Computed values

r²SCAN gives YFe$_{3}$CoB (P6/mmm) an electrons per atom (filled shells, Y 4d) of 2.2, a band centre from the Fermi level (filled shells, Y 4d) of -2.52 eV, an electrons per atom (filled shells, Fe 3d) of 6.7, a band centre from the Fermi level (filled shells, Fe 3d) of -2.63 eV, an electrons per atom (filled shells, Co 3d) of 7.7 and a band centre from the Fermi level (filled shells, Co 3d) of -2.72 eV. r²SCAN predicts that Sr$_{2}$PtZn (Amm2) has an electrons per atom (filled shells, Pt 5d) of 9.5, a band centre from the Fermi level (filled shells, Pt 5d) of -2.94 eV, an electrons per atom (filled shells, Zn 3d) of 10 and a band centre from the Fermi level (filled shells, Zn 3d) of -7.45 eV. r²SCAN predicts that Sr$_{2}$Pt$_{4}$Si$_{2}$As (I$\bar{4}$m2) has an electrons per atom (filled shells, Pt 5d) of 9.1, a band centre from the Fermi level (filled shells, Pt 5d) of -3.52 eV, an electrons per atom (filled shells, Si 3p) of 3.0, a band centre from the Fermi level (filled shells, Si 3p) of -3.77 eV, an electrons per atom (filled shells, As 4s) of 1.7 and a band centre from the Fermi level (filled shells, As 4s) of -11.54 eV. r²SCAN predicts that Ca$_{2}$Au$_{4}$InAl$_{3}$ (P$\bar{4}$m2) has an electrons per atom (filled shells, Au 5d) of 9.6, a band centre from the Fermi level (filled shells, Au 5d) of -5.34 eV, an electrons per atom (filled shells, In 5s) of 1.3, a band centre from the Fermi level (filled shells, In 5s) of -5.95 eV, an electrons per atom (filled shells, In 5p) of 2.5 and a band centre from the Fermi level (filled shells, In 5p) of -3.23 eV. r²SCAN gives La$_{3}$Pd$_{2}$Sn$_{4}$ (C2/m) an electrons per atom (filled shells, Sn 5s) of 1.3, a band centre from the Fermi level (filled shells, Sn 5s) of -7.41 eV, an electrons per atom (filled shells, Sn 5p) of 2.8 and a band centre from the Fermi level (filled shells, Sn 5p) of -2.18 eV. r2SCAN+rVV10 predicts that GdPSe$_{2}$S$_{2}$ (P$\bar{1}$) has an electrons per atom (filled shells, S 3p) of 4.5 and a band centre from the valence band top (filled shells, S 3p) of -2.35 eV. r²SCAN gives Ba2In2Sn3 (C2/m) an electrons per atom (filled shells, Ba 5p) of 6.0, a band centre from the Fermi level (filled shells, Ba 5p) of -14.13 eV, an electrons per atom (filled shells, In 5s) of 1.4, a band centre from the Fermi level (filled shells, In 5s) of -5.20 eV, an electrons per atom (filled shells, In 5p) of 2.2 and a band centre from the Fermi level (filled shells, In 5p) of -2.84 eV. r²SCAN predicts that BaAg$_{3}$Au$_{2}$ (P6/mmm) has an electrons per atom (filled shells, Ba 5p) of 6.0, a band centre from the Fermi level (filled shells, Ba 5p) of -14.02 eV, an electrons per atom (filled shells, Ag 4d) of 9.9, a band centre from the Fermi level (filled shells, Ag 4d) of -4.89 eV, an electrons per atom (filled shells, Au 5d) of 9.8 and a band centre from the Fermi level (filled shells, Au 5d) of -4.47 eV. r2SCAN+U gives RaCuFeCmO$_{5}$ (P4mm) an electrons per atom (filled shells, Cu 3d) of 9.2, a band centre from the valence band top (filled shells, Cu 3d) of -4.37 eV, an electrons per atom (filled shells, Fe 3d) of 5.8, a band centre from the valence band top (filled shells, Fe 3d) of -6.05 eV, an electrons per atom (filled shells, Cm 6d) of 1.2 and a band centre from the valence band top (filled shells, Cm 6d) of -3.92 eV. r²SCAN predicts that Mg6Ga12Sn (R-3) has an electrons per atom (filled shells, Ga 4s) of 1.3, a band centre from the Fermi level (filled shells, Ga 4s) of -5.99 eV, an electrons per atom (filled shells, Ga 4p) of 2.4, a band centre from the Fermi level (filled shells, Ga 4p) of -3.48 eV, an electrons per atom (filled shells, Sn 5s) of 1.5 and a band centre from the Fermi level (filled shells, Sn 5s) of -6.78 eV. r2SCAN+U gives La$_{3}$CeO$_{4}$Cl$_{4}$ (Pmm2) an electrons per atom (filled shells, La 5d) of 1.2, a band centre from the valence band top (filled shells, La 5d) of -4.54 eV, an electrons per atom (filled shells, La 4f) of 0.2, a band centre from the valence band top (filled shells, La 4f) of -3.61 eV, an electrons per atom (filled shells, Ce 5d) of 1.2 and a band centre from the valence band top (filled shells, Ce 5d) of -4.53 eV. r2SCAN+rVV10 gives GeTe3 (Pmm2) an electrons per atom (filled shells, Ge 4s) of 1.9, a band centre from the Fermi level (filled shells, Ge 4s) of -7.70 eV, an electrons per atom (filled shells, Ge 4p) of 2.2, a band centre from the Fermi level (filled shells, Ge 4p) of -3.58 eV, an electrons per atom (filled shells, Te 5s) of 1.9 and a band centre from the Fermi level (filled shells, Te 5s) of -11.64 eV. r²SCAN predicts that La2MgPd2 (P4/mbm) has an electrons per atom (filled shells, La 5d) of 2.3, a band centre from the Fermi level (filled shells, La 5d) of -2.04 eV, an electrons per atom (filled shells, La 4f) of 0.2, a band centre from the Fermi level (filled shells, La 4f) of -2.10 eV, an electrons per atom (filled shells, Pd 4d) of 9.3 and a band centre from the Fermi level (filled shells, Pd 4d) of -3.34 eV. r²SCAN predicts that Zr$_{6}$SnO$_{2}$F$_{22}$ (P6$_{3}$mc) has an electrons per atom (filled shells, Zr 4d) of 1.5, a band centre from the valence band top (filled shells, Zr 4d) of -4.25 eV, an electrons per atom (filled shells, Sn 5s) of 1.9, a band centre from the valence band top (filled shells, Sn 5s) of -2.54 eV, an electrons per atom (filled shells, Sn 5p) of 0.6 and a band centre from the valence band top (filled shells, Sn 5p) of -3.53 eV. r2SCAN+U gives Cs2Mn(AsO4)(CO3) (P21/m) an electrons per atom (filled shells, Cs 5p) of 6.0, a band centre from the valence band top (filled shells, Cs 5p) of -6.22 eV, an electrons per atom (filled shells, Mn 3d) of 4.9, a band centre from the valence band top (filled shells, Mn 3d) of -3.16 eV, an electrons per atom (filled shells, C 2p) of 1.4 and a band centre from the valence band top (filled shells, C 2p) of -6.32 eV. r2SCAN+rVV10 predicts that (C$_{2}$H$_{5}$N$_{4}$)(NO$_{3}$) (Cc) has an electrons per atom (filled shells, N 2p) of 3.1 and a band centre from the valence band top (filled shells, N 2p) of -5.69 eV.